Simulation summary

r²SCAN predicts that fcc Cu symmetric tilt Σ5 (310)/[001] GB with Mo solute (Cu-site substitution, d = 3.3 Å from the GB plane, GB area per solute 0.81 nm²) (remark: this method missed its lab check) has a solute segregation energy, referenced to a substitutional site in bulk Cu (negative values favour segregation) of -0.21 eV.